At the r2SCAN+rVV10 level, an In atom (in ClIn; bonded to Cl, and to 3 Ru of the surface) of reacted InCl3 (split into ClIn (on Ru) and 2 × Cl (on Ru)) on clean Ru(0001) (at a coverage of 0.99/nm²) (remark: other products may be lower) shows a d_In-Cl of 2.32 angstrom, a closest In–Ru contact distance to the surface of 2.71 angstrom, a length of the longest bond from indium to surface ruthenium of 2.79 angstrom and a z − z(top heavy atom of the adsorbate-free surface) of 2.2 angstrom.
According to r2SCAN on HSE06 geometries, Cr on Hf's site in monoclinic HfO2 (P21/c) (charge -1, spin 3/2, about C1 symmetry, nucleus: O with 1 Cr at 2.09 Å and 3 Hf at 2.13 to 2.24 Å, 2.09 Å from the atom with the most spin) (remark: in a test radical the isotropic part was over 25% off the all-electron value) has an a_iso(¹⁷O) of 0.78 MHz and a uniaxial hyperfine constant b of the oxygen-17 nucleus (A∥ = a + 2b) of 0.67 MHz.